First-principles data

Compound, System, Theory, Remark, Result
Si2H6 + Cl → SiH3SiH2 + HCl reaction with all species adsorbed on W(110), -, RPBE//rev-vdW-DF2, not checked against measurements; an adsorbate has partly split, "reaction energy E_rxn, non-interacting separate adsorbates 1.88 eV"
CH2CH(CH2)O(ads) → CH2CHO(ads) + CH2(ads) on Mo(110), -, r²SCAN+rVV10//rev-vdW-DF2, not checked against measurements, "reaction energy E_rxn, non-interacting separate adsorbates -0.39 eV"
amorphous HfO2 with 6.7×10¹⁴ OH/cm², "reaction AcOH → OAc* + H* (by O-H scission; AcOH = acetic acid), 1.19 nm² supercell", HSE06-D3(BJ)//r²SCAN+rVV10, not checked against measurements; one patch of a glass that a learned potential made; other bonds change too, E(adsorbed products) − E(separated reactants) -1.44 eV
reaction Rh(C2H4)2(acac)* → Rh(CH3C(O)CHC(CH2)O)(C2H4)2* + H* on Rh(211), acac: acetylacetonate, rev-vdW-DF2, this method puts whole depositions too far uphill, "reaction energy E_rxn, non-interacting separate adsorbates -1.35 eV"
reaction Ru(Me-amd)* + O* → Ru* + CH3NC(CH3)(O)NCH3* on Ru(0001), "Me-amd: N,N'-dimethylacetamidinate", optB88-vdW//rev-vdW-DF2, this method puts whole depositions too far uphill, "reaction energy E_rxn, non-interacting separate adsorbates 1.08 eV"
"a-SiN:H ([H] = 20 at.%, cell composition Si44N62H26)", "reaction Si-H + H2 → Si-H + H2 of one molecule with one Si-H bond, at one 1.49 Å Si–H bond selected for a low transition-state energy, attacked Si coordinated by 1 H and 3 N, leaving H by 1 Si", PBE0-D3(BJ) on r²SCAN+rVV10 geometries, "the same calculation in r2SCAN+rVV10 missed its lab check on reaction energies; the glass is a bond-switching model; an exchange, so it measures only a rearrangement of the glass", "net reaction energy (zero at infinitely separated molecule and glass, byproduct evolved as free gas, exothermic negative) 0.00 eV"
elementary step H2* → 2H* on Ir(111) with an O precoverage of 9.7 × 10¹⁴ atoms/cm², surface cell area 1.03 nm², r²SCAN+rVV10//rev-vdW-DF2, "not checked against measurements; the layer rearranges into a higher form than its reference, and a lower one may exist; the search may have missed a lower arrangement of the layer", "reaction energy E_rxn, non-interacting separate adsorbates -0.29 eV"
SiI* dissociation to I* and Si* on Si-terminated IrSi(011) (indexed with b < a < c), -, optB88-vdW//rev-vdW-DF2, not checked against measurements; an adsorbate has partly split, "reaction energy E_rxn, non-interacting separate adsorbates -0.14 eV"